Relaxed structures from a DFT study of these cases:
- an O vacancy with added 2 H near the interface of amorphous SiO2 on β-Ga2O3(-201)
- an O vacancy near the interface of amorphous SiO2 on β-Ga2O3(-201)

They can include metastable forms and reference structures, such as a clean host or a free molecule. Learned potentials proposed many of the starting structures, and made any amorphous part.

A periodic cell (Ga60H2O155Si33, charge +4), relaxed in HSE06:
250
Lattice="10.5862 0 0 0.3246 10.5813 0 0 0 27.0751" pbc="T T T"
Ga 8.046 0.586 0.349
Ga 4.166 6.802 0.305
Ga 10.323 2.898 0.622
Ga 1.808 4.771 0.675
O 9.816 1.128 0.848
O 3.552 5.171 0.915
O 5.873 7.171 0.927
O 8.111 9.403 0.927
O 9.031 6.539 1.078
O 2.098 0.339 1.207
O 1.47 3.052 1.151
Ga 6.436 8.838 1.262
O 10.822 8.873 1.279
O 7.02 1.634 1.425
O 3.11 7.995 1.384
O 4.172 2.397 1.486
O 6.359 4.496 1.489
O 5.204 10.113 1.502
O 9.16 3.846 1.632
O 0.913 5.959 1.741
Ga 0.207 0.098 2.247
Ga 4.617 4.1 2.212
Ga 5.378 1.219 2.288
Ga 7.504 3.239 2.275
Ga 6.646 6.124 2.348
Ga 9.092 8.466 2.276
Ga 2.53 2.111 2.395
Ga 1.543 7.566 2.391
Ga 3.579 9.623 2.354
Ga 9.76 5.471 2.53
O 7.252 8.017 2.99
O 0.84 1.532 3.322
O 1.775 9.326 3.314
O 9.592 10.066 3.269
O 3.536 0.748 3.434
O 5.847 2.884 3.446
O 3.046 3.679 3.44
O 5.154 5.697 3.433
O 10.101 7.303 3.434
O 8.032 5.359 3.474
O 6.393 0.146 3.67
O 8.557 2.32 3.714
O 4.563 8.597 3.705
O 0.164 4.434 3.813
O 2.356 6.596 3.834
Ga 8.086 0.618 4.114
Ga 10.279 2.709 4.143
Ga 1.902 4.858 4.178
Ga 4.097 6.915 4.221
Ga 6.242 9.07 4.214
Ga 3.514 0.934 5.247
Ga 5.688 3.084 5.224
Ga 1.648 9.426 5.169
Ga 7.883 5.227 5.281
Ga 10.043 7.317 5.267
O 5.158 1.441 5.909
O 7.339 3.592 5.924
O 1.101 7.821 5.915
O 3.28 9.878 5.897
O 0.159 0.025 6.003
O 7.975 0.695 6.038
O 9.531 5.694 5.989
O 2.366 2.127 6.085
O 10.173 2.832 6.068
O 4.561 4.264 6.095
O 1.78 4.956 6.1
O 6.723 6.406 6.103
O 3.962 7.07 6.111
O 8.854 8.485 6.066
O 6.121 9.17 6.082
Ga 0.782 1.561 6.982
Ga 8.404 2.459 7.008
Ga 2.983 3.691 7.006
Ga 5.163 5.81 7.036
Ga 2.185 6.707 7.045
Ga 9.507 10.042 6.974
Ga 6.207 0.348 7.062
Ga 10.613 4.565 7.09
Ga 7.311 7.943 7.085
Ga 4.335 8.819 7.089
O 9.596 1.222 8.034
O 6.894 1.854 8.146
O 1.211 3.346 8.122
O 3.412 5.478 8.095
O 5.571 7.584 8.126
O 7.708 9.675 8.12
O 4.949 10.379 8.121
O 9.038 3.953 8.214
O 0.668 6.114 8.183
O 2.805 8.205 8.17
O 1.717 0.543 8.349
O 10.475 9.021 8.332
O 3.973 2.701 8.356
O 6.134 4.787 8.418
O 8.302 6.889 8.443
Ga 3.426 1.015 8.783
Ga 5.701 3.045 8.815
Ga 7.853 5.173 8.848
Ga 10.038 7.313 8.782
Ga 1.611 9.415 8.815
Ga 9.5 1.383 9.818
Ga 1.111 3.492 9.945
Ga 3.373 5.551 9.875
Ga 5.48 7.713 9.933
Ga 7.608 9.848 9.941
O 9.283 10.348 10.531
O 0.494 1.889 10.629
O 2.758 3.991 10.625
O 3.229 1.235 10.664
O 5.703 3.145 10.712
O 4.988 6.076 10.666
O 9.951 7.426 10.723
O 7.107 8.182 10.657
O 4.416 8.957 10.725
O 1.488 9.395 10.711
O 10.529 4.728 10.759
O 6.142 0.35 10.854
O 7.678 5.297 10.876
O 8.452 2.421 11.112
O 2.394 6.71 11.081
Ga 4.41 0.065 11.605
Ga 5.957 4.736 11.642
Ga 9.035 4.178 11.747
Ga 0.586 6.256 11.701
Ga 8.258 7.188 11.664
Ga 2.897 8.534 11.734
Ga 10.399 9.251 11.668
Ga 1.638 0.814 11.903
Ga 6.56 1.872 11.939
Ga 3.688 2.838 11.946
Ga 9.363 1.569 12.648
O 10.577 0.249 12.666
O 4.875 1.569 12.72
O 4.384 4.485 12.706
Ga 3.191 5.826 12.718
O 8.827 8.765 12.729
O 3.181 10.133 12.653
O 9.162 5.833 12.843
O 2.099 2.394 12.896
O 0.71 7.856 12.879
O 1.507 5.235 13.01
O 3.93 7.456 13.107
O 7.725 0.966 13.193
O 9.862 3.221 13.191
O 6.86 3.67 13.15
O 7.013 6.872 13.496
Ga 1.006 3.602 13.744
Ga 8.124 9.906 13.921
Ga 5.465 7.725 14.02
Si 8.363 6.207 14.244
O 6.29 9.42 14.237
Si 0.327 7.838 14.484
H 5.748 10.142 14.587
Si 6.788 3.742 14.819
O 9.396 7.268 14.919
O 0.516 9.369 14.926
O 7.808 5.003 15.147
O 1.4 6.896 15.184
O 0.79 4.195 15.427
O 7.332 2.372 15.496
O 5.327 4.003 15.504
O 8.802 0.124 15.6
H 4.034 6.405 15.646
O 4.8 7.102 15.649
O 3.112 5.322 15.988
Si 1.442 5.519 16.041
Si 10.784 10.39 16.128
O 0.805 1.143 16.229
O 3.013 2.802 16.302
Si 7.802 1.192 16.478
Si 4.033 4.035 16.505
O 3.712 9.162 16.942
O 6.566 0.33 17.043
Si 4.739 7.93 17.099
Si 1.896 1.988 17.187
O 6.259 8.434 17.249
O 0.734 5.854 17.415
O 10.866 9.52 17.449
O 8.803 1.647 17.622
O 2.868 0.974 17.943
O 4.428 4.347 18.042
O 8.087 4.036 18.25
O 4.134 6.934 18.178
Si 6.543 9.757 18.175
O 1.199 2.921 18.292
Si 3.567 10.066 18.32
O 6.381 5.953 18.806
Si 10.615 6.208 18.828
O 9 6.367 18.793
Si 8.437 2.606 18.897
O 5.099 10.022 18.896
Si 4.805 5.667 18.958
Si 0.754 9.181 18.983
Si 7.815 5.34 19.186
O 2.325 9.511 19.175
O 7.772 9.464 19.15
O 0.614 7.62 19.294
O 7.096 2.024 19.572
Si 0.585 3.381 19.75
O 0.417 4.985 19.785
O 10.303 10.064 19.842
O 9.721 2.66 19.851
Si 8.815 9.691 20.4
O 4.274 5.681 20.454
O 7.767 4.859 20.712
O 1.459 3.007 21.017
Si 6.838 1.482 21.099
O 5.325 0.94 21.171
O 7.894 0.294 21.279
O 9.039 8.42 21.355
O 3.231 10.259 21.714
O 7.263 2.64 22.116
Si 7.227 4.252 22.13
Si 4.342 5.478 22.09
Si 4.066 0.765 22.175
O 5.672 4.604 22.338
O 3.451 2.223 22.371
Si 2.26 3.283 22.405
O 2.954 4.737 22.467
O 0.86 8.725 22.518
Si 9.818 8.533 22.794
Si 2.124 9.722 22.835
O 4.503 6.816 22.977
O 8.237 4.812 23.238
O 1.14 0.507 23.354
O 9.244 9.859 23.531
O 4.655 0.327 23.604
O 9.375 7.202 23.588
O 1.286 3.056 23.694
O 3.06 9.135 24.007
Si 8.273 6.142 24.159
O 6.761 6.645 24.237
Si 0.806 1.674 24.388
Si 5.231 7.106 24.433
Si 4.394 9.837 24.642
O 9.814 1.536 24.698
O 5.463 8.672 24.826
Si 8.937 0.158 24.879
O 4.323 6.504 25.61
O 7.62 0.62 25.66
O 8.7 5.755 25.654
O 1.536 1.439 25.838
O 9.93 9.694 25.95
O 4.037 10.564 26.049
O 0.251 7.214 26.314
O 1.821 9.365 26.333
Si 2.226 0.194 26.632
O 0.16 4.634 26.73
Si 0.392 8.765 26.69
Si 9.805 6.029 26.765

A periodic cell (Ga60H2O155Si33, charge +3, net moment 1 μB), relaxed in HSE06:
250
Lattice="10.5862 0 0 0.3246 10.5813 0 0 0 27.0751" pbc="T T T"
Ga 4.142 6.786 0.314
Ga 8.026 0.569 0.351
Ga 10.293 2.886 0.626
Ga 1.788 4.748 0.682
O 9.794 1.113 0.85
O 3.532 5.146 0.905
O 5.85 7.147 0.935
O 8.086 9.381 0.907
O 9.026 6.549 1.084
O 2.083 0.332 1.224
O 1.438 3.035 1.163
Ga 6.415 8.815 1.272
O 10.807 8.876 1.27
O 6.986 1.611 1.417
O 3.077 7.974 1.384
O 4.143 2.368 1.488
O 6.33 4.469 1.491
O 5.175 10.085 1.51
O 9.118 3.842 1.61
O 0.88 5.945 1.726
Ga 4.59 4.07 2.217
Ga 0.177 0.075 2.255
Ga 5.35 1.192 2.298
Ga 7.476 3.211 2.276
Ga 9.072 8.432 2.256
Ga 2.502 2.081 2.404
Ga 6.614 6.096 2.355
Ga 1.514 7.54 2.402
Ga 3.552 9.595 2.371
Ga 9.732 5.447 2.536
O 7.23 7.992 2.982
O 0.813 1.502 3.329
O 1.745 9.296 3.32
O 9.559 10.035 3.259
O 3.51 0.718 3.444
O 5.819 2.851 3.447
O 3.019 3.65 3.437
O 5.121 5.663 3.43
O 10.081 7.277 3.427
O 8.002 5.332 3.473
O 6.37 0.11 3.661
O 8.538 2.282 3.692
O 4.542 8.553 3.695
O 0.14 4.392 3.793
O 2.331 6.55 3.82
Ga 8.06 0.585 4.121
Ga 10.251 2.674 4.162
Ga 1.872 4.817 4.191
Ga 4.065 6.877 4.228
Ga 6.217 9.036 4.216
Ga 5.647 3.038 5.232
Ga 1.594 9.391 5.181
Ga 3.463 0.894 5.263
Ga 7.839 5.184 5.286
Ga 9.996 7.282 5.263
O 5.117 1.392 5.901
O 7.306 3.541 5.91
O 1.061 7.771 5.896
O 3.239 9.826 5.882
O 7.935 0.661 6.033
O 9.496 5.647 5.965
O 8.798 8.45 6.036
O 0.431 10.574 6.004
O 2.31 2.088 6.084
O 10.13 2.791 6.07
O 4.514 4.212 6.097
O 1.738 4.904 6.095
O 6.666 6.363 6.081
O 3.909 7.016 6.104
O 6.069 9.122 6.072
Ga 0.732 1.521 7.016
Ga 8.359 2.416 7.028
Ga 2.936 3.638 7.025
Ga 5.116 5.762 7.043
Ga 2.137 6.656 7.042
Ga 9.452 10.002 6.981
Ga 6.155 0.3 7.064
Ga 10.563 4.517 7.093
Ga 7.261 7.893 7.076
Ga 4.28 8.77 7.09
O 9.547 1.188 8.058
O 6.841 1.808 8.136
O 1.157 3.3 8.129
O 3.359 5.415 8.092
O 5.499 7.521 8.112
O 7.656 9.619 8.085
O 4.899 10.323 8.113
O 8.983 3.917 8.201
O 0.623 6.055 8.164
O 2.747 8.154 8.156
O 1.693 0.478 8.333
O 10.435 8.956 8.286
O 3.928 2.635 8.363
O 6.093 4.733 8.404
O 8.262 6.826 8.399
Ga 3.39 0.949 8.83
Ga 5.654 2.997 8.822
Ga 9.995 7.257 8.762
Ga 1.555 9.364 8.821
Ga 7.805 5.126 8.878
Ga 9.425 1.327 9.869
Ga 3.277 5.467 9.875
Ga 5.344 7.636 9.924
Ga 7.521 9.756 9.915
Ga 1.016 3.429 9.965
O 9.2 10.264 10.453
O 0.461 1.798 10.594
O 2.68 3.902 10.627
O 7.001 8.081 10.56
O 3.18 1.143 10.691
O 5.693 3.079 10.709
O 4.9 5.982 10.663
O 9.9 7.332 10.67
O 4.275 8.853 10.741
O 1.385 9.335 10.694
O 6.023 0.256 10.783
O 10.408 4.614 10.798
O 7.614 5.248 10.868
O 2.268 6.603 11.048
O 8.392 2.328 11.185
Ga 8.184 7.119 11.573
Ga 10.281 9.206 11.646
Ga 5.892 4.661 11.668
Ga 0.459 6.175 11.714
Ga 4.663 10.506 11.678
Ga 2.738 8.441 11.768
Ga 1.535 0.747 11.898
Ga 6.502 1.73 11.869
Ga 8.915 4.091 11.851
Ga 3.608 2.731 11.955
O 8.681 8.691 12.548
O 10.466 0.192 12.641
O 4.825 1.504 12.703
O 4.303 4.376 12.703
Ga 3.074 5.69 12.676
O 3.049 10.058 12.66
O 9.118 5.831 12.824
Ga 9.224 1.463 12.859
O 2.017 2.316 12.909
O 0.682 7.856 12.853
O 1.387 5.149 13.006
O 3.757 7.315 13.087
O 7.562 0.846 13.195
O 6.907 3.779 13.155
O 9.784 3.135 13.289
O 6.953 6.9 13.518
O 5.743 9.464 13.586
Ga 0.944 3.523 13.79
Ga 5.319 7.68 13.905
Ga 7.791 9.685 13.854
H 5.263 10.119 14.119
Si 8.36 6.309 14.225
Si 0.377 7.886 14.484
Si 6.89 3.837 14.832
O 9.433 7.345 14.866
O 0.7 9.38 14.965
O 1.411 6.857 15.132
O 7.893 5.101 15.169
O 7.48 2.481 15.473
O 0.913 4.145 15.477
O 5.435 4.125 15.519
O 9.243 0.494 15.642
O 4.766 7.224 15.622
H 4.005 6.51 15.694
O 3.174 5.403 16.048
Si 1.492 5.523 16.043
Si 0.454 10.488 16.129
O 1.178 1.155 16.279
Si 8.07 1.323 16.44
O 3.219 2.898 16.426
Si 4.179 4.174 16.558
O 3.869 9.359 16.927
O 6.861 0.38 16.97
Si 4.851 8.084 17.044
O 6.399 8.519 17.124
Si 2.118 2.059 17.292
O 0.755 5.891 17.399
O 0.494 9.618 17.466
O 8.892 1.877 17.683
O 3.11 1.135 18.148
O 4.624 4.552 18.066
Si 6.772 9.816 18.066
O 4.268 7.128 18.179
O 1.3 2.96 18.348
O 8.078 4.23 18.295
Si 3.788 10.188 18.359
O 5.351 10.088 18.85
Si 8.458 2.797 18.928
Si 10.76 6.288 18.856
O 9.15 6.477 18.924
Si 4.926 5.878 18.992
O 6.5 6.22 18.959
Si 0.967 9.257 18.978
O 7.989 9.49 19.057
O 2.541 9.581 19.187
Si 7.906 5.51 19.275
O 0.827 7.687 19.271
O 7.12 2.185 19.597
Si 0.666 3.463 19.776
O 0.619 5.078 19.808
O 9.749 2.869 19.886
O 10.501 10.107 19.866
Si 8.976 9.761 20.337
O 4.321 5.83 20.464
O 7.85 4.951 20.776
Si 6.916 1.545 21.087
O 1.493 3.029 21.063
O 8.018 0.384 21.17
O 5.42 0.957 21.221
O 9.127 8.5 21.327
O 3.304 10.302 21.751
O 7.317 2.685 22.143
Si 4.387 5.548 22.083
Si 4.145 0.804 22.209
Si 7.274 4.299 22.154
O 5.714 4.663 22.322
O 3.524 2.264 22.39
Si 2.324 3.318 22.423
O 3.012 4.777 22.453
O 0.912 8.77 22.549
Si 9.861 8.594 22.782
Si 2.177 9.769 22.853
O 4.53 6.869 23
O 8.262 4.847 23.289
O 1.189 0.556 23.362
O 9.278 9.926 23.508
O 9.387 7.266 23.573
O 4.707 0.366 23.652
O 1.364 3.096 23.729
O 3.099 9.179 24.035
Si 8.297 6.203 24.166
O 6.784 6.7 24.242
Si 0.853 1.714 24.405
Si 5.251 7.142 24.459
O 9.859 1.571 24.715
Si 4.428 9.876 24.68
Si 8.973 0.193 24.877
O 5.481 8.701 24.887
O 4.338 6.513 25.617
O 7.651 0.649 25.652
O 8.716 5.825 25.663
O 1.563 1.462 25.861
O 9.944 9.692 25.926
O 3.73 0.016 26.084
O 0.281 7.218 26.327
O 1.831 9.384 26.335
Si 2.236 0.209 26.653
O 0.146 4.628 26.726
Si 0.405 8.775 26.687
Si 9.822 6.044 26.781

A periodic cell (Ga60H2O155Si33, charge +2), relaxed in HSE06:
250
Lattice="10.5862 0 0 0.3246 10.5813 0 0 0 27.0751" pbc="T T T"
Ga 7.98 0.605 0.347
Ga 4.091 6.828 0.309
Ga 10.241 2.916 0.647
Ga 1.739 4.777 0.691
O 9.752 1.139 0.842
O 3.485 5.177 0.872
O 5.802 7.186 0.922
O 8.034 9.415 0.896
O 1.397 3.051 1.138
O 8.967 6.574 1.073
O 2.05 0.348 1.211
Ga 6.364 8.851 1.295
O 10.76 8.906 1.269
O 6.928 1.649 1.396
O 3.021 8.006 1.383
O 4.093 2.398 1.484
O 6.274 4.498 1.478
O 5.123 10.12 1.519
O 9.052 3.882 1.591
O 0.817 5.983 1.711
Ga 4.536 4.103 2.214
Ga 0.121 0.102 2.268
Ga 5.302 1.227 2.306
Ga 7.419 3.243 2.279
Ga 6.557 6.124 2.346
Ga 9.015 8.472 2.262
Ga 2.451 2.111 2.401
Ga 1.458 7.569 2.413
Ga 3.499 9.627 2.387
Ga 9.667 5.481 2.542
O 7.175 8.028 2.976
O 0.758 1.537 3.318
O 1.684 9.331 3.327
O 9.5 10.07 3.26
O 3.451 0.754 3.446
O 5.766 2.884 3.445
O 2.954 3.69 3.413
O 5.051 5.7 3.398
O 10.016 7.308 3.422
O 7.936 5.354 3.466
O 6.329 0.136 3.648
O 8.494 2.3 3.669
O 4.495 8.575 3.684
O 10.673 4.402 3.761
O 2.277 6.569 3.806
Ga 8.006 0.62 4.152
Ga 10.195 2.695 4.188
Ga 1.808 4.843 4.198
Ga 4.008 6.903 4.234
Ga 6.161 9.072 4.228
Ga 5.582 3.08 5.239
Ga 1.517 9.438 5.201
Ga 3.385 0.941 5.27
Ga 7.77 5.214 5.293
Ga 9.914 7.33 5.27
O 5.049 1.427 5.881
O 7.249 3.56 5.897
O 9.439 5.676 5.927
O 0.992 7.803 5.876
O 3.175 9.863 5.872
O 0.025 0.04 6.016
O 6.581 6.41 6.033
O 8.716 8.511 6.014
O 7.861 0.715 6.052
O 2.23 2.128 6.087
O 10.056 2.812 6.076
O 4.432 4.268 6.053
O 1.647 4.931 6.084
O 3.83 7.056 6.092
O 6 9.172 6.068
Ga 2.868 3.686 7.022
Ga 5.045 5.8 7.043
Ga 2.054 6.695 7.04
Ga 9.375 10.049 7.016
Ga 6.076 0.361 7.075
Ga 0.645 1.569 7.059
Ga 8.276 2.455 7.085
Ga 10.482 4.554 7.101
Ga 7.186 7.921 7.066
Ga 4.209 8.807 7.091
O 3.258 5.44 8.047
O 9.45 1.217 8.121
O 1.066 3.317 8.139
O 5.422 7.569 8.075
O 2.666 8.196 8.147
O 7.581 9.674 8.071
O 4.841 10.368 8.117
O 6.727 1.859 8.177
O 8.92 3.965 8.165
O 0.545 6.088 8.169
O 1.631 0.496 8.319
O 3.876 2.683 8.33
O 8.212 6.834 8.327
O 10.364 8.964 8.274
O 6.05 4.764 8.352
Ga 3.319 1.004 8.803
Ga 9.911 7.281 8.812
Ga 1.47 9.396 8.85
Ga 5.569 3.081 8.91
Ga 7.749 5.152 8.905
Ga 3.107 5.507 9.837
Ga 5.237 7.683 9.905
Ga 7.476 9.724 9.895
Ga 9.29 1.33 9.978
Ga 0.912 3.407 9.989
O 6.954 8.046 10.43
O 4.741 6.017 10.496
O 9.138 10.213 10.454
O 3.175 1.219 10.644
O 0.387 1.757 10.587
O 2.574 3.923 10.584
O 9.782 7.306 10.703
O 4.189 8.947 10.696
O 1.266 9.347 10.705
O 5.534 3.209 10.791
O 7.615 5.179 10.809
O 10.303 4.533 10.896
O 2.128 6.622 11.019
O 8.183 2.361 11.095
O 6.119 0.07 11.15
Ga 7.946 7 11.645
Ga 4.208 0.025 11.685
Ga 5.778 4.932 11.724
Ga 0.329 6.155 11.709
Ga 2.652 8.492 11.742
Ga 10.148 9.158 11.695
Ga 1.39 0.798 11.935
Ga 3.591 2.824 11.892
Ga 8.783 3.969 11.919
Ga 6.497 1.92 12.016
O 8.516 8.621 12.557
O 2.945 10.137 12.627
O 10.361 0.143 12.704
O 4.771 1.562 12.698
O 4.184 4.463 12.714
Ga 2.982 5.808 12.696
O 6.358 6.471 12.656
O 1.969 2.36 12.86
O 9.005 5.872 12.929
O 0.665 7.876 12.862
Ga 7.034 9.675 12.934
O 1.29 5.195 13.008
O 3.664 7.453 13.021
O 6.948 3.634 13.171
O 7.444 0.762 13.319
O 9.724 2.979 13.366
Ga 9.183 1.217 13.538
Ga 5.449 7.837 13.55
Ga 0.887 3.544 13.743
Si 8.583 6.32 14.474
Si 0.628 7.838 14.501
Si 7 3.779 14.829
O 7.396 7.422 14.78
O 0.882 9.353 14.996
O 1.781 6.875 15.072
O 9.869 7.109 15.06
O 8.068 4.957 15.175
O 1.01 4.165 15.44
H 4.111 6.62 15.424
O 4.797 7.339 15.404
O 9.378 0.55 15.517
O 7.567 2.399 15.475
O 5.571 4.064 15.551
H 7.365 7.755 15.693
O 3.31 5.324 16.045
Si 1.666 5.52 15.981
Si 0.593 10.477 16.103
O 1.287 1.144 16.271
Si 8.136 1.249 16.426
O 3.355 2.827 16.446
Si 4.296 4.125 16.551
O 6.982 0.248 16.929
Si 4.857 8.06 16.882
O 3.904 9.361 16.897
O 6.424 8.463 17.083
Si 2.225 2.04 17.295
O 0.899 5.945 17.318
O 0.47 9.677 17.472
O 8.959 1.772 17.679
O 4.327 7.076 18.028
Si 6.815 9.738 18.048
O 4.71 4.495 18.08
O 3.148 1.096 18.207
O 8.096 4.155 18.234
O 1.366 2.946 18.315
Si 3.834 10.141 18.344
Si 0.225 6.275 18.743
O 9.191 6.415 18.762
O 5.405 10.043 18.826
Si 8.497 2.738 18.888
Si 4.975 5.877 18.918
O 6.556 6.202 18.911
Si 0.983 9.251 18.961
O 8.021 9.419 19.057
Si 7.955 5.464 19.186
O 0.802 7.685 19.228
O 2.57 9.523 19.15
O 7.154 2.132 19.555
Si 0.701 3.458 19.721
O 0.642 5.07 19.716
O 9.79 2.847 19.835
O 10.532 10.088 19.881
Si 9.002 9.733 20.333
O 4.347 5.91 20.391
O 7.938 4.935 20.703
O 1.492 3.051 21.036
Si 6.941 1.527 21.059
O 8.044 0.368 21.15
O 5.455 0.921 21.223
O 9.14 8.484 21.337
O 3.323 10.287 21.733
Si 4.417 5.581 22.002
O 7.337 2.699 22.086
Si 7.315 4.317 22.077
Si 4.154 0.805 22.185
O 5.756 4.701 22.201
O 3.552 2.278 22.292
Si 2.355 3.332 22.374
O 3.053 4.787 22.374
O 0.915 8.773 22.556
Si 9.862 8.604 22.797
Si 2.183 9.774 22.838
O 4.536 6.874 22.961
O 8.272 4.873 23.235
O 1.204 0.578 23.311
O 9.288 9.95 23.505
O 9.369 7.287 23.592
O 4.66 0.425 23.665
O 1.421 3.103 23.699
O 3.095 9.188 24.027
Si 8.282 6.203 24.157
O 6.759 6.668 24.234
Si 0.889 1.725 24.378
Si 5.239 7.16 24.429
O 9.895 1.59 24.69
Si 4.425 9.886 24.668
O 5.511 8.729 24.79
Si 8.983 0.229 24.872
O 7.661 0.711 25.631
O 8.691 5.813 25.65
O 4.303 6.593 25.598
O 1.611 1.453 25.818
O 9.919 9.72 25.926
O 4.056 10.545 26.1
O 0.228 7.243 26.322
O 1.799 9.39 26.323
Si 2.232 0.2 26.651
O 10.693 4.651 26.724
Si 0.369 8.796 26.693
Si 9.78 6.061 26.787
